First-principles data

DFT (PBEsol) run on Ta2Ru2IrCo3 in C2/m finished: average distance from the Ir site to its 12 nearest neighbors = 2.651 Å
DFT (PBE) run on IrAgCu2 in P2/m finished: average distance from the Ir site to its 12 nearest neighbors = 2.718 Å